First-principles data

Crystal & Symmetry & Method & Result \\
\hline
GaLa$_{3}$O & #221 & r2SCAN+rVV10 & Drude plasma frequency 4.00 eV; r.m.s. Fermi speed 5.44 ×10⁵ m/s; ρ·λ 17.0 ×10⁻¹⁶ Ω m² \\
Cu$_{4}$TiZn$_{3}$ & #123 & r²SCAN & Drude plasma frequency 4.41 eV; r.m.s. Fermi speed 4.99 ×10⁵ m/s; ρ·λ 14.0 ×10⁻¹⁶ Ω m²; lowest plasma frequency ω$_{p}$ 3.91 eV; largest intraband plasma frequency 4.64 eV; best-axis ρλ 13.5 ×10⁻¹⁶ Ω m² \\
AgZn2Al & Pmm2 & r²SCAN & Drude plasma frequency 7.16 eV; r.m.s. Fermi speed 11.0 ×10⁵ m/s; ρ·λ 11.1 ×10⁻¹⁶ Ω m²; lowest plasma frequency ω$_{p}$ 6.63 eV; largest intraband plasma frequency 7.89 eV; best-axis ρλ 9.56 ×10⁻¹⁶ Ω m² \\
Fe$_{2}$MnRu & #139 & r²SCAN & Drude plasma frequency 4.44 eV; r.m.s. Fermi speed 3.40 ×10⁵ m/s; ρ·λ 9.39 ×10⁻¹⁶ Ω m²; lowest plasma frequency ω$_{p}$ 4.24 eV; largest intraband plasma frequency 4.54 eV; best-axis ρλ 8.70 ×10⁻¹⁶ Ω m² \\